A substitutional indium impurity at the carbon site (In_C) in 4H-SiC (4H structure, h site of the C sublattice, defect charge -1, 1 × 10^20 defects per cm³, scattering by free carriers omitted) was studied in PBEsol (partly with r²SCAN force constants) + T-matrix and Boltzmann transport (remark: the same calculation in r2SCAN missed its lab check on dopants that give free carriers; the defect's scattering is probably a little low; from a small supercell, whose images affect the defect strongly), where its mean phonon-defect scattering rate (2 THz) equals 3.3 ns⁻¹, its mean phonon-defect scattering rate (3 THz) equals 220 ns⁻¹, its mean phonon-defect scattering rate (4 THz) equals 150 ns⁻¹, its mean phonon-defect scattering rate (6 THz) equals 58 ns⁻¹, its mean phonon-defect scattering rate (8 THz) equals 160 ns⁻¹ and its mean phonon-defect scattering rate (12 THz) equals 140 ns⁻¹.
Fluorine in an interstitial position (F_i) in cubic diamond (C) (charge state +1, free-carrier scattering neglected, defect concentration 1 × 10²⁰ cm⁻³) was studied in PBEsol (partly with r²SCAN force constants) + T-matrix and Boltzmann transport (remark: the same calculation in r2SCAN missed its lab check on dopants that give free carriers; from a small supercell, whose images affect the defect strongly; rough, as an atom is too loosely held to be harmonic), where its mean phonon-defect scattering rate (4 THz) equals 0.25 ns⁻¹, its mean phonon-defect scattering rate (6 THz) equals 1.0 ns⁻¹, its mean phonon-defect scattering rate (8 THz) equals 5.4 ns⁻¹, its mean phonon-defect scattering rate (12 THz) equals 100 ns⁻¹, its mean phonon-defect scattering rate (16 THz) equals 72 ns⁻¹ and its mean phonon-defect scattering rate (24 THz) equals 82 ns⁻¹.
Within r²SCAN + T-matrix and Boltzmann transport, oxygen in an interstitial position (O_i) in AlN (charge state -2, free-carrier scattering neglected, defect concentration 1 × 10²⁰ cm⁻³) (remark: this method missed its lab check on dopants that give free carriers; the defect's scattering is probably a little low) is found to have a mean phonon-defect scattering rate (2 THz) of 2.4 ns⁻¹, a mean phonon-defect scattering rate (3 THz) of 17 ns⁻¹, a mean phonon-defect scattering rate (4 THz) of 110 ns⁻¹, a mean phonon-defect scattering rate (6 THz) of 190 ns⁻¹, a mean phonon-defect scattering rate (8 THz) of 150 ns⁻¹ and a mean phonon-defect scattering rate (12 THz) of 150 ns⁻¹.